First-principles data

With r2SCAN+rVV10, we obtain for a freestanding sheet of AuInTe2 (Pccm, No. 49) (number of layers: 1) a VBM depth below vacuum of 5.75 eV.

Calculations on orthorhombic BeSiN2 (100) (Pna2_1, No. 33) (film thickness 10.0 Å) with r2SCAN yield a VBM depth below vacuum of 5.90 eV.

Calculations on the (110) surface of MgHfNi2Bi2 (I-42d) (4.4 Å film) with HISS yield a VBM depth below vacuum of 4.18 eV.

Calculations on Cs2AuCdO (010) (P2_1/m, No. 11) (film thickness 4.9 Å) with HSE06 yield a VBM depth below vacuum of 2.95 eV.

With HISS, we obtain for the (010) surface of Cs2Se (Fdd2) (4.8 Å film) a VBM depth below vacuum of 3.27 eV.

Calculations on ordered In0.8Ga0.2As0.8Sb0.2 (100) (I-4m2, No. 119) (film thickness 8.6 Å) with HSE06 yield a VBM depth below vacuum of 5.01 eV.

Calculations on GaAl3BAs5 (11-20) (R3m, No. 160) (film thickness 7.8 Å) with PBEsol yield a VBM depth below vacuum of 5.19 eV.

With PBEsol+D3, we obtain for the (010) surface of Hg2SeTe (Pmn21) (9.0 Å film) a VBM depth below vacuum of 5.00 eV.

Calculations on CaLa2ZrO6 (10-10) (R-3, No. 148) (film thickness 6.9 Å) with HSE06 yield a VBM depth below vacuum of 5.98 eV.

Calculations on a sheet of TiS2I2 (C2/m) (3 layers) with rVV10 yield a VBM depth below vacuum of 5.88 eV.

Calculations on the (010) surface of YbTaO4 (P2/c) (16.0 Å film) with PBEsol (remark: 4f levels left out) yield a VBM depth below vacuum of 7.79 eV.

With HSEsol, we obtain for Ge5Si (10-11) (P-62m, No. 189) (H-terminated 8.8 Å slab) a VBM depth below vacuum of 5.02 eV.

Calculations on Pb3S2Te (010) (C2/c, No. 15) (film thickness 19.5 Å) with r2SCAN yield a VBM depth below vacuum of 4.74 eV.

With rVV10, we obtain for Mg2Pb3S3Se2 (11-20) (R3m, No. 160) (film thickness 8.1 Å) (remark: doubtful: the cells may differ in a second way, such as a distortion that only some of them made, so their differences needn't come from the stated change) a VBM depth below vacuum of 5.18 eV.

With PBEsol+D3(BJ), we obtain for a sheet of Bi2Sb2S3Se3 (remark: doubtful) a VBM depth below vacuum of 5.36 eV.

With HSEsol+SOC, we obtain for ordered In0.25Ga0.75P0.25As0.75 (11-20) (R3m, No. 160) (film thickness 10.1 Å) a VBM depth below vacuum of 5.38 eV.

With r2SCAN, we obtain for Li2BaGeO4 (100) (I-42m, No. 121) (film thickness 5.4 Å) a VBM depth below vacuum of 5.69 eV.

With HSEsol, we obtain for a freestanding sheet of Hf3S4Se2 (P31m, No. 157) (number of layers: 3) (remark: doubtful) a VBM depth below vacuum of 6.48 eV.

With LAK, we obtain for ScAgSe2 (10-10) (P-3m1, No. 164) (film thickness 6.7 Å) a VBM depth below vacuum of 5.76 eV.

Calculations on the (11-20) surface of KTlCl2 (R3m) (10.8 Å film) with r2SCAN+SOC yield a VBM depth below vacuum of 5.91 eV.

With r2SCAN, we obtain for the (11-20) surface of BaZrPd2Sb2 (P-3m1) (9.1 Å film) a VBM depth below vacuum of 3.56 eV.

With LDA, we obtain for Ga2BP3 (010) (Cm, No. 8) (film thickness 10.9 Å) a VBM depth below vacuum of 5.36 eV.

Calculations on Sc2V2O7 (010) (C2/m, No. 12) (film thickness 8.9 Å) with r2SCAN+D3(BJ) yield a VBM depth below vacuum of 3.61 eV.

Calculations on a sheet of AsP (P3m1) (1 layer) with HISS (remark: doubtful: this k-mesh is coarse for a metal) yield a VBM depth below vacuum of 6.83 eV.

With rVV10, we obtain for a freestanding sheet of AsSeCl (P6_3mc, No. 186) (number of layers: 1) (remark: doubtful) a VBM depth below vacuum of 7.12 eV.

Calculations on Ca2CdSb2 (100) (Cmc2_1, No. 36) (film thickness 9.2 Å) with PBEsol yield a VBM depth below vacuum of 4.07 eV.

Calculations on RaMg2S3 (010) (Immm, No. 71) (film thickness 5.2 Å) with r2SCAN+D4 yield a VBM depth below vacuum of 5.48 eV.

Calculations on a freestanding sheet of ZrBrCl (R3m, No. 160) (number of layers: 4) with N12-SX (remark: doubtful) yield a VBM depth below vacuum of 4.19 eV.

With r2SCAN, we obtain for NaHgPS4 (100) (I-4, No. 82) (film thickness 12.7 Å) (remark: doubtful: the cells may differ in a second way, such as a distortion that only some of them made, so their differences needn't come from the stated change) a VBM depth below vacuum of 5.90 eV.

Calculations on NaBeP (100) (P4/nmm, No. 129) (film thickness 7.5 Å) with r2SCAN+D4 yield a VBM depth below vacuum of 3.74 eV.

Calculations on KCrSeTe (11-20) (R3m, No. 160) (film thickness 7.9 Å) with HSE06 yield a VBM depth below vacuum of 4.30 eV.

Calculations on a freestanding sheet of SnSiTe3 (P-31m, No. 162) (number of layers: 1) with HSE06 yield a VBM depth below vacuum of 5.12 eV.